Simulation summary

Calculations on LaWO4Cl (Pnma, No. 62) with r2SCAN meta-GGA yield an average Bader charge of La of 2.28 e, an average Bader charge of W of 3.05 e, an average Bader charge of O of -1.14 e and an average Bader charge of Cl of -0.76 e.

Calculations on Fe2Pt8Ag intermetallic (C2/m, No. 12) with r2SCAN meta-GGA yield an average Bader charge of Fe of 0.99 e, an average Bader charge of Pt of -0.28 e and an average Bader charge of Ag of 0.29 e.

With r2SCAN meta-GGA, we obtain for Ca4Ga3Si (calcium gallium silicide) (Pmm2, No. 25) an average Bader charge of Ca of 1.35 e, an average Bader charge of Ga of -1.28 e and an average Bader charge of Si of -1.58 e.

With r2SCAN+rVV10, we obtain for Rb2UTaS6 (rubidium uranium tantalum sulfide) (R-3m, No. 166) an average Bader charge of Rb of 0.85 e, an average Bader charge of U of 2.12 e, an average Bader charge of Ta of 2.23 e and an average Bader charge of S of -1.01 e.

With r2SCAN meta-GGA, we obtain for NaBiSiS4 (P21/c, No. 14) an average Bader charge of Na of 0.89 e, an average Bader charge of Bi of 1.42 e, an average Bader charge of Si of 2.70 e and an average Bader charge of S of -1.25 e.

Calculations on Y3Mg3C (Fd-3m) with r2SCAN meta-GGA yield an average Bader charge of Y of 1.42 e, an average Bader charge of Mg of -0.59 e and an average Bader charge of C of -2.48 e.

With r2SCAN meta-GGA, we obtain for Ba2RhSbO6 (Fm-3m, No. 225) an average Bader charge of Ba of 1.59 e, an average Bader charge of Rh of 1.43 e, an average Bader charge of Sb of 3.07 e and an average Bader charge of O of -1.28 e.

Calculations on Cs2RbTlF6 (cesium rubidium thallium fluoride) (Fm-3m, No. 225) with r2SCAN meta-GGA yield an average Bader charge of Cs of 0.93 e, an average Bader charge of Rb of 0.90 e, an average Bader charge of Tl of 1.90 e and an average Bader charge of F of -0.78 e.

Calculations on Y4GaSnO (yttrium gallium tin oxide) (Cmcm, No. 63) with r2SCAN meta-GGA yield an average Bader charge of Y of 1.55 e, an average Bader charge of Ga of -2.34 e, an average Bader charge of Sn of -2.33 e and an average Bader charge of O of -1.54 e.

Calculations on Sc2NiGe (scandium nickel germanide) (P21/m, No. 11) with r2SCAN meta-GGA yield an average Bader charge of Sc of 1.53 e, an average Bader charge of Ni of -1.44 e and an average Bader charge of Ge of -1.62 e.

Calculations on Ca4SiP (I41/amd, No. 141) with r2SCAN meta-GGA yield an average Bader charge of Ca of 1.32 e, an average Bader charge of Si of -2.88 e and an average Bader charge of P of -2.39 e.

With r2SCAN meta-GGA, we obtain for Ba3PdPt (C2/m) an average Bader charge of Ba of 1.02 e, an average Bader charge of Pd of -1.40 e and an average Bader charge of Pt of -1.63 e.

With r2SCAN+U, we obtain for CrGeWO6 (P42nm) an average Bader charge of Cr of 1.93 e, an average Bader charge of Ge of 2.56 e, an average Bader charge of W of 2.93 e and an average Bader charge of O of -1.24 e.

Calculations on Fe15Ni intermetallic (Pm-3m, No. 221) with r2SCAN meta-GGA yield an average Bader charge of Fe of 0.03 e and an average Bader charge of Ni of -0.42 e.

With r2SCAN+U, we obtain for FeTc2F8 (iron technetium fluoride) (P-1, No. 2) an average Bader charge of Fe of 1.66 e, an average Bader charge of Tc of 1.87 e and an average Bader charge of F of -0.67 e.

With r2SCAN+U+rVV10, we obtain for VO(SO4)·6H2O (P-1, No. 2) an average Bader charge of V of 2.19 e, an average Bader charge of H of 0.65 e, an average Bader charge of S of 4.08 e and an average Bader charge of O of -1.28 e.

Calculations on Sc4AgIn intermetallic (C2/m, No. 12) with r2SCAN meta-GGA yield an average Bader charge of Sc of 0.99 e, an average Bader charge of Ag of -1.93 e and an average Bader charge of In of -1.83 e.

Calculations on La2RhAu intermetallic (R-3m, No. 166) with r2SCAN meta-GGA yield an average Bader charge of La of 1.43 e, an average Bader charge of Rh of -1.63 e and an average Bader charge of Au of -1.22 e.

Calculations on Ba3Ga2SnGe (barium gallium tin germanide) (Imm2, No. 44) with r2SCAN meta-GGA yield an average Bader charge of Ba of 1.18 e, an average Bader charge of Ga of -0.50 e, an average Bader charge of Sn of -1.23 e and an average Bader charge of Ge of -1.33 e.

With r2SCAN meta-GGA, we obtain for Zr6FeAu2 intermetallic (P-62m, No. 189) an average Bader charge of Zr of 1.04 e, an average Bader charge of Fe of -2.05 e and an average Bader charge of Au of -2.08 e.

Calculations on PbYCuSe2S (Cmcm, No. 63) with r2SCAN meta-GGA yield an average Bader charge of Pb of 1.11 e, an average Bader charge of Y of 1.95 e, an average Bader charge of Cu of 0.34 e, an average Bader charge of Se of -1.10 e and an average Bader charge of S of -1.20 e.

With r2SCAN meta-GGA, we obtain for VCoRuRh intermetallic (Pmmm, No. 47) an average Bader charge of V of 1.21 e, an average Bader charge of Co of -0.01 e, an average Bader charge of Ru of -0.48 e and an average Bader charge of Rh of -0.72 e.

Calculations on YP3O9 (P21/m, No. 11) with r2SCAN meta-GGA yield an average Bader charge of Y of 2.41 e, an average Bader charge of P of 3.90 e and an average Bader charge of O of -1.57 e.

Calculations on Sr3Y2Ge3O12 (Ia-3d) with r2SCAN meta-GGA yield an average Bader charge of Sr of 1.63 e, an average Bader charge of Y of 2.26 e, an average Bader charge of Ge of 2.43 e and an average Bader charge of O of -1.39 e.